Simulation summary

## Ge4TeSe3, sheet
PBE results
energy of mixing from GeSe and GeTe as such sheets: 8.395 meV/atom